Simulation summary

According to r²SCAN, rhombohedral Sr4YN3 in R-3m, no. 166 (spin-orbit: if heavy) has an electrical resistivity of a square nanowire 8 nm wide at 300 K (r2SCAN, with any SOC correction) of 21.9 μΩ·cm.
According to r²SCAN, rhombohedral Ca2Mg2Zn15 in R-3m, no. 166 (spin-orbit: if heavy) has an electrical resistivity of a square nanowire 8 nm wide at 300 K (r2SCAN, with any SOC correction) of 31.0 μΩ·cm.